Relaxed structures from a DFT study of Ag at the coincidence interface of Rh(111) with β-Si3N4(0001)

They can include metastable forms and reference structures, such as a clean host or a free molecule. Learned potentials proposed many of the starting structures, and made any amorphous part.

A slab (AgN96Rh125Si72), relaxed in r2SCAN with the first 67 atoms held:
294
Lattice="13.4368 0 0 -6.7184 11.6366 0 0 0 34" pbc="T T F"
N 11.208 1.063 15.329
N 2.041 1.396 15.323
N 6.912 1.42 15.329
N 4.489 4.951 15.323
N 0.187 5.293 15.323
N 8.804 5.268 15.328
N -2.246 8.872 15.328
N 6.876 9.137 15.328
N 2.033 9.157 15.329
Si 5.164 1.599 15.392
Si -1.199 2.487 15.392
Si 9.484 3.669 15.429
Si -1.53 5.523 15.445
Si 5.546 6.323 15.445
Si 2.751 7.554 15.392
Si 5.152 9.348 15.429
Si -1.201 10.26 15.429
Si -4.018 11.432 15.445
N -2.229 3.907 15.501
N 4.496 7.736 15.501
N -2.269 11.634 15.501
N 2.239 3.88 16.629
N 8.957 0.001 16.717
Si 1.521 2.249 16.732
N -0.155 2.424 16.71
N 4.697 2.535 16.71
Si 4.01 4.074 16.732
Si 1.185 5.317 16.732
N 2.175 6.682 16.71
N -4.48 7.759 16.713
Si 10.708 0.245 16.761
Si 7.87 1.396 16.761
N 9.006 2.753 16.848
Si 8.342 6.039 16.802
N 6.59 6.101 16.846
N -1.86 6.539 16.846
Si -2.683 8.087 16.802
Si 7.775 9.151 16.802
Si 1.574 9.999 16.761
N 4.597 10.22 16.848
N -0.169 10.304 16.848
N -4.733 10.638 16.846
Rh 6.217 4.757 18.527
Rh -0.51 6.887 18.527
Rh -5.709 11.633 18.527
Rh 10.272 2.327 18.563
Rh 8.904 4.658 18.646
Rh -1.767 9.263 18.646
Rh 3.595 9.336 18.563
Rh 6.298 9.356 18.646
Rh -0.433 11.614 18.563
Rh -0.466 2.344 18.696
Rh 4.921 2.306 18.696
Rh 2.261 6.99 18.696
Rh 3.647 0.03 18.823
Rh 8.957 0.001 18.842
Rh 11.728 0.05 18.779
Rh 7.529 2.376 18.779
Rh -1.799 4.586 18.823
Rh -3.114 6.835 18.813
Rh 4.869 7.025 18.823
Rh 7.474 7.038 18.813
Rh 0.896 9.214 18.779
Rh -4.362 9.404 18.813
Rh 2.267 2.317 18.878
Rh 0.871 4.637 18.878
Rh 3.578 4.686 18.878
N 4.478 -0.001 6.501
N -2.242 3.881 6.501
N 4.48 7.76 6.501
N 11.188 1.04 6.7
N 2.023 1.425 6.703
N 6.942 1.414 6.7
N 4.473 4.921 6.702
N 0.22 5.294 6.702
N 8.74 5.308 6.707
N -2.248 8.797 6.707
N 2.022 9.186 6.7
N 6.943 9.172 6.707
Si 5.36 1.446 6.943
Si 12.006 2.394 6.943
Si 2.786 7.801 6.943
Si 2.787 0.04 6.951
Si 9.504 3.922 6.95
Si -1.36 5.326 6.951
Si 5.29 6.275 6.951
Si 5.361 9.204 6.95
Si -1.43 10.151 6.95
N 8.957 0.001 8.094
Si 10.697 0.184 8.063
Si 7.928 1.417 8.063
Si 1.528 2.28 8.064
N 2.239 3.88 8.095
Si 3.98 4.064 8.064
Si 1.209 5.296 8.064
Si 8.245 6.16 8.07
N -4.48 7.759 8.101
Si -2.739 7.942 8.07
Si 7.928 9.175 8.07
Si 1.527 10.039 8.063
N 4.666 2.42 8.158
N -0.239 2.508 8.159
N 9.007 2.833 8.166
N -2.053 6.3 8.169
N 6.48 6.388 8.169
N 2.289 6.712 8.158
N 4.666 10.179 8.166
N -0.239 10.266 8.166
N -4.429 10.59 8.169
N 4.478 0.001 9.572
N 11.225 0.995 9.582
N 1.966 1.418 9.584
N 6.963 1.469 9.582
Si 5.214 1.614 9.627
Si -1.211 2.436 9.627
Si 9.432 3.711 9.636
N -2.241 3.88 9.572
N 4.507 4.875 9.584
N 0.243 5.347 9.584
N 8.684 5.298 9.59
Si -1.506 5.494 9.639
Si 5.508 6.316 9.639
Si 2.713 7.59 9.627
N 4.478 7.759 9.572
N -2.212 8.753 9.59
N 1.965 9.177 9.582
N 6.962 9.226 9.59
Si 5.214 9.372 9.636
Si -1.211 10.194 9.636
Si -4.005 11.467 9.639
N 8.957 0.001 11.034
Si 10.702 0.186 11.024
Si 7.925 1.42 11.024
Si 1.527 2.274 11.025
N 2.239 3.88 11.037
Si 3.985 4.067 11.025
Si 1.204 5.299 11.025
Si 8.246 6.154 11.032
N -4.479 7.759 11.044
Si -2.734 7.946 11.032
Si 7.923 9.177 11.032
Si 1.526 10.035 11.024
N -0.227 2.453 11.05
N 4.707 2.458 11.05
N 8.955 2.85 11.063
N -2.011 6.339 11.067
N 6.493 6.332 11.067
N 2.235 6.729 11.05
N -0.227 10.212 11.063
N 4.707 10.215 11.063
N -4.483 10.606 11.067
N 4.475 -0.001 12.518
N 11.213 1.024 12.472
N 1.995 1.408 12.472
N 6.943 1.444 12.472
Si 5.189 1.607 12.495
Si -1.205 2.461 12.495
Si 9.451 3.693 12.512
N -2.24 3.884 12.518
N 4.501 4.905 12.472
N 0.22 5.326 12.472
N 8.72 5.292 12.48
Si -1.53 5.494 12.52
Si 5.521 6.337 12.52
Si 2.732 7.572 12.495
N 4.481 7.757 12.518
N -2.224 8.787 12.48
N 1.997 9.173 12.472
N 6.939 9.198 12.48
Si 5.189 9.364 12.512
Si -1.205 10.22 12.512
Si -3.993 11.446 12.52
N 8.957 0.001 13.941
Si 10.706 0.185 13.911
Si 7.924 1.424 13.911
Si 1.523 2.269 13.908
N -0.227 2.452 13.924
N 4.707 2.458 13.924
N 2.239 3.88 13.927
Si 3.992 4.066 13.908
Si 1.202 5.305 13.908
Si 8.258 6.146 13.924
N 2.235 6.729 13.924
N -4.48 7.759 13.948
Si -2.733 7.96 13.924
Si 7.91 9.171 13.924
Si 1.524 10.032 13.911
N 8.962 2.844 13.956
N 6.508 6.319 13.964
N -2.008 6.358 13.964
N -0.225 10.221 13.956
N 4.698 10.213 13.956
N -4.502 10.6 13.964
Rh 11.618 1.545 20.85
Rh 2.248 8.555 20.85
Rh 0.89 1.524 20.922
Rh 6.285 1.526 20.851
Rh 4.947 3.884 20.922
Rh 0.876 6.215 20.922
Rh 8.924 6.184 20.914
Rh -3.103 8.508 20.913
Rh 4.915 8.555 20.945
Rh 7.617 8.568 20.912
Rh 3.631 1.539 20.979
Rh 8.952 1.556 20.958
Rh -0.479 3.837 20.981
Rh 2.237 3.872 21.032
Rh 7.598 3.89 20.963
Rh 10.287 3.852 20.953
Rh -1.786 6.183 20.963
Rh 3.564 6.249 20.98
Rh 6.25 6.204 20.964
Rh -0.454 8.507 20.963
Rh 0.888 10.848 20.958
Rh -4.467 10.872 20.964
Rh -1.767 10.855 20.953
Rh 3.593 10.857 20.96
Rh 6.292 10.863 20.966
Rh -0.44 0.768 23.129
Rh 2.243 0.773 23.149
Rh 4.942 0.772 23.14
Rh 7.617 0.774 23.128
Rh 10.302 0.763 23.124
Rh 6.266 3.105 23.134
Rh 8.947 3.104 23.145
Rh 11.637 3.079 23.144
Rh -0.448 5.421 23.149
Rh 4.921 5.429 23.148
Rh 7.591 5.436 23.148
Rh 10.286 5.417 23.131
Rh 0.893 7.748 23.13
Rh 3.576 7.767 23.143
Rh 6.267 7.768 23.131
Rh 8.954 7.754 23.089
Rh -3.123 10.073 23.131
Rh -0.449 10.067 23.144
Rh 2.235 10.078 23.13
Rh 4.938 10.085 23.147
Rh 0.886 3.099 23.167
Rh 3.585 3.091 23.166
Rh 2.247 5.436 23.161
Rh -1.791 7.733 23.152
Rh -5.807 10.089 23.155
Rh 0.89 -0.001 25.325
Rh 11.642 0.004 25.329
Rh -0.458 2.32 25.313
Rh 2.241 2.321 25.337
Rh 4.934 2.315 25.31
Rh 7.61 2.316 25.322
Rh 10.293 2.319 25.305
Rh -1.799 4.643 25.326
Rh 0.893 4.645 25.339
Rh 3.578 4.65 25.337
Rh 6.269 4.643 25.324
Rh 8.954 4.647 25.32
Rh -3.141 6.972 25.299
Rh -0.445 6.977 25.324
Rh 2.236 6.984 25.315
Rh 4.925 6.983 25.325
Rh 7.619 6.983 25.303
Rh -4.471 9.297 25.301
Rh -1.79 9.3 25.319
Rh 0.899 9.303 25.325
Rh 3.583 9.31 25.306
Rh 6.272 9.305 25.322
Rh -3.129 11.627 25.323
Rh -0.444 11.627 25.303
Rh 2.239 11.631 25.313
Rh 0.895 1.542 27.476
Rh 3.589 1.542 27.478
Rh 6.269 1.542 27.47
Rh 8.954 1.54 27.471
Rh 11.64 1.547 27.477
Rh -0.428 3.858 27.485
Rh 2.243 3.877 27.493
Rh 4.926 3.875 27.475
Rh 7.606 3.878 27.478
Rh 10.269 3.86 27.478
Rh -1.794 6.231 27.462
Rh 0.898 6.207 27.48
Rh 3.587 6.209 27.48
Rh 6.268 6.203 27.461
Rh 8.953 6.208 27.466
Rh -3.141 8.53 27.462
Rh -0.446 8.531 27.48
Rh 2.244 8.534 27.473
Rh 4.927 8.532 27.477
Rh 7.615 8.53 27.465
Rh -4.482 10.857 27.462
Rh -1.791 10.858 27.474
Rh 0.898 10.857 27.472
Rh 3.58 10.858 27.473
Rh 6.272 10.855 27.479
Ag -1.808 4.643 29.679

A slab (AgN96Rh125Si72, net moment 0.8 μB), relaxed in r2SCAN with the first 67 atoms held:
294
Lattice="13.4368 0 0 -6.7184 11.6366 0 0 0 34" pbc="T T F"
N 11.208 1.063 15.329
N 2.041 1.396 15.323
N 6.912 1.42 15.329
N 4.489 4.951 15.323
N 0.187 5.293 15.323
N 8.804 5.268 15.328
N -2.246 8.872 15.328
N 6.876 9.137 15.328
N 2.033 9.157 15.329
Si 5.164 1.599 15.392
Si -1.199 2.487 15.392
Si 9.484 3.669 15.429
Si -1.53 5.523 15.445
Si 5.546 6.323 15.445
Si 2.751 7.554 15.392
Si 5.152 9.348 15.429
Si -1.201 10.26 15.429
Si -4.018 11.432 15.445
N -2.229 3.907 15.501
N 4.496 7.736 15.501
N -2.269 11.634 15.501
N 2.239 3.88 16.629
N 8.957 0.001 16.717
Si 1.521 2.249 16.732
N -0.155 2.424 16.71
N 4.697 2.535 16.71
Si 4.01 4.074 16.732
Si 1.185 5.317 16.732
N 2.175 6.682 16.71
N -4.48 7.759 16.713
Si 10.708 0.245 16.761
Si 7.87 1.396 16.761
N 9.006 2.753 16.848
Si 8.342 6.039 16.802
N 6.59 6.101 16.846
N -1.86 6.539 16.846
Si -2.683 8.087 16.802
Si 7.775 9.151 16.802
Si 1.574 9.999 16.761
N 4.597 10.22 16.848
N -0.169 10.304 16.848
N -4.733 10.638 16.846
Rh 6.217 4.757 18.527
Rh -0.51 6.887 18.527
Rh -5.709 11.633 18.527
Rh 10.272 2.327 18.563
Rh 8.904 4.658 18.646
Rh -1.767 9.263 18.646
Rh 3.595 9.336 18.563
Rh 6.298 9.356 18.646
Rh -0.433 11.614 18.563
Rh -0.466 2.344 18.696
Rh 4.921 2.306 18.696
Rh 2.261 6.99 18.696
Rh 3.647 0.03 18.823
Rh 8.957 0.001 18.842
Rh 11.728 0.05 18.779
Rh 7.529 2.376 18.779
Rh -1.799 4.586 18.823
Rh -3.114 6.835 18.813
Rh 4.869 7.025 18.823
Rh 7.474 7.038 18.813
Rh 0.896 9.214 18.779
Rh -4.362 9.404 18.813
Rh 2.267 2.317 18.878
Rh 0.871 4.637 18.878
Rh 3.578 4.686 18.878
Ag 6.729 3.877 6.27
N 4.49 0.001 6.508
N 11.184 3.897 6.503
N 4.47 7.769 6.5
N 11.179 1.06 6.697
N 2.013 1.412 6.701
Si 5.268 1.638 6.703
N 6.936 1.583 6.716
N 4.593 4.891 6.718
N 8.611 5.222 6.719
N 0.222 5.31 6.696
N -2.208 8.787 6.711
N 2.012 9.2 6.693
N 6.937 9.152 6.702
Si 2.816 0.045 6.948
Si 12.011 2.404 6.947
Si 2.774 7.818 6.943
Si 5.357 9.22 6.948
Si 9.505 3.883 6.969
Si -1.356 5.336 6.954
Si 5.306 6.322 6.977
Si -1.443 10.175 6.963
N 8.95 0.008 8.078
Si 10.691 0.197 8.062
Si 7.915 1.419 8.081
Si 1.539 2.278 8.056
N 2.246 3.893 8.069
Si 3.99 4.043 8.089
Si 1.21 5.301 8.06
Si 8.238 6.171 8.101
N 2.308 6.709 8.147
N -4.473 7.752 8.075
Si -2.726 7.951 8.069
Si 7.933 9.18 8.063
Si 1.517 10.047 8.064
N 4.651 2.425 8.165
N -0.234 2.522 8.155
N 9.038 2.814 8.201
N -2.082 6.285 8.165
N 6.484 6.427 8.201
N 4.665 10.191 8.161
N -0.236 10.295 8.166
N -4.427 10.588 8.161
N 11.227 0.997 9.579
N 1.962 1.42 9.579
N 6.957 1.464 9.582
Si 5.202 1.61 9.593
Si -1.204 2.436 9.629
N -2.233 3.881 9.576
N 4.507 4.889 9.586
N 8.688 5.295 9.591
N 0.245 5.359 9.575
Si -1.505 5.494 9.643
Si 2.715 7.595 9.627
N 4.478 7.77 9.568
N -2.204 8.752 9.587
N 1.961 9.178 9.575
N 6.966 9.229 9.582
Si 5.219 9.382 9.635
Si -1.212 10.207 9.637
Si -4.007 11.466 9.635
N -2.25 11.633 9.574
Si 9.446 3.705 9.66
Si 5.503 6.33 9.664
N 8.958 0.002 11.023
Si 10.702 0.188 11.025
Si 7.918 1.418 11.026
Si 1.531 2.274 11.024
N -0.224 2.455 11.049
N 4.71 2.455 11.039
N 2.241 3.882 11.023
Si 3.99 4.061 11.028
Si 1.207 5.301 11.024
Si 8.25 6.158 11.043
N 2.238 6.731 11.044
N -4.478 7.761 11.031
Si -2.731 7.949 11.033
Si 7.923 9.181 11.032
Si 1.524 10.036 11.024
N 8.954 2.848 11.073
N -2.013 6.339 11.064
N 6.497 6.335 11.076
N -0.227 10.214 11.062
N 4.71 10.219 11.06
N -4.487 10.608 11.064
N 4.474 -0.001 12.514
N 11.214 1.026 12.47
N 1.996 1.41 12.469
N 6.942 1.442 12.471
Si 5.187 1.609 12.488
Si -1.203 2.462 12.496
Si 9.452 3.692 12.522
N -2.24 3.884 12.514
N 4.503 4.903 12.471
N 0.222 5.328 12.467
N 8.722 5.292 12.481
Si -1.529 5.495 12.522
Si 5.52 6.336 12.53
Si 2.732 7.573 12.495
N 4.482 7.757 12.511
N -2.223 8.788 12.477
N 1.997 9.173 12.468
N 6.939 9.198 12.476
Si 5.19 9.365 12.513
Si -1.206 10.222 12.514
Si -3.993 11.447 12.52
N 8.957 0.001 13.933
Si 10.706 0.186 13.913
Si 7.922 1.422 13.913
Si 1.525 2.269 13.91
N -0.226 2.454 13.922
N 4.708 2.457 13.92
N 2.239 3.88 13.918
Si 3.992 4.064 13.911
Si 1.202 5.304 13.91
Si 8.26 6.148 13.929
N 2.236 6.729 13.92
N -4.479 7.76 13.94
Si -2.733 7.962 13.925
Si 7.909 9.172 13.925
Si 1.524 10.031 13.913
N 8.961 2.842 13.957
N 6.51 6.32 13.964
N -2.008 6.359 13.961
N -0.225 10.22 13.953
N 4.698 10.213 13.952
N -4.503 10.6 13.96
Rh 11.618 1.544 20.849
Rh 2.249 8.556 20.849
Rh 0.89 1.524 20.922
Rh 6.286 1.526 20.85
Rh 4.948 3.885 20.922
Rh 0.877 6.218 20.921
Rh 8.921 6.186 20.914
Rh -3.104 8.508 20.913
Rh 4.916 8.554 20.949
Rh 7.617 8.569 20.913
Rh 3.631 1.54 20.979
Rh 8.952 1.556 20.959
Rh -0.479 3.837 20.98
Rh 2.238 3.872 21.031
Rh 7.598 3.89 20.963
Rh 10.286 3.852 20.952
Rh -1.786 6.184 20.963
Rh 3.565 6.249 20.98
Rh 6.25 6.205 20.964
Rh -0.453 8.508 20.964
Rh 0.889 10.849 20.958
Rh -4.467 10.873 20.964
Rh -1.767 10.855 20.953
Rh 3.593 10.857 20.961
Rh 6.292 10.863 20.966
Rh -0.441 0.772 23.133
Rh 2.244 0.773 23.149
Rh 4.942 0.772 23.14
Rh 7.616 0.775 23.129
Rh 10.303 0.767 23.128
Rh 6.266 3.104 23.133
Rh 8.947 3.104 23.143
Rh 11.637 3.083 23.143
Rh -0.449 5.42 23.149
Rh 4.921 5.428 23.149
Rh 10.289 5.416 23.131
Rh 0.89 7.746 23.134
Rh 3.574 7.767 23.14
Rh 6.268 7.768 23.129
Rh 8.957 7.752 23.093
Rh -3.122 10.074 23.132
Rh -0.45 10.068 23.144
Rh 2.234 10.079 23.13
Rh 4.938 10.086 23.145
Rh 0.886 3.099 23.166
Rh 3.585 3.09 23.167
Rh 2.244 5.433 23.165
Rh 7.595 5.434 23.152
Rh -1.791 7.733 23.152
Rh -5.806 10.091 23.155
Rh -0.458 2.318 25.312
Rh 2.241 2.321 25.338
Rh 4.934 2.316 25.312
Rh 7.611 2.316 25.324
Rh 10.294 2.318 25.305
Rh -1.798 4.643 25.324
Rh 0.894 4.646 25.338
Rh 3.58 4.65 25.337
Rh 6.268 4.643 25.323
Rh 8.953 4.648 25.319
Rh -3.144 6.972 25.298
Rh -0.443 6.977 25.323
Rh 2.241 6.987 25.311
Rh 4.925 6.983 25.324
Rh 7.614 6.986 25.298
Rh -4.472 9.298 25.3
Rh -1.789 9.3 25.32
Rh 0.9 9.304 25.324
Rh 3.584 9.31 25.304
Rh 6.272 9.305 25.32
Rh -5.828 11.635 25.324
Rh -3.129 11.627 25.325
Rh -0.444 11.628 25.304
Rh 2.239 11.63 25.312
Rh 4.924 11.635 25.324
Rh 0.895 1.548 27.476
Rh 3.587 1.544 27.479
Rh 6.271 1.544 27.472
Rh 8.955 1.545 27.47
Rh 11.64 1.551 27.471
Rh -0.455 3.874 27.481
Rh 2.239 3.876 27.492
Rh 4.926 3.875 27.475
Rh 7.612 3.878 27.478
Rh 10.298 3.877 27.475
Rh -1.791 6.205 27.46
Rh 0.896 6.205 27.474
Rh 3.584 6.209 27.479
Rh 6.272 6.202 27.46
Rh 8.956 6.206 27.46
Rh -3.139 8.528 27.462
Rh -0.449 8.528 27.479
Rh 2.243 8.533 27.471
Rh 4.927 8.532 27.476
Rh 7.617 8.529 27.463
Rh -4.483 10.858 27.462
Rh -1.791 10.856 27.476
Rh 0.899 10.858 27.471
Rh 3.581 10.862 27.472
Rh 6.271 10.859 27.478
